Formula; Space group; Method; Result
MnCoNi; P3m1; revTPSS; "density of states within about 0.2 eV of the Fermi level 1.473 states/eV per atom; mean Fermi velocity 2.138 10⁵ m/s; spin polarisation near the Fermi level -17.34 %; largest spin moment on one atom 2.714 μB"
C15 ZrMo2; Fd-3m; PBE+rVV10L; density of states within about 0.2 eV of the Fermi level 0.564 states/eV per atom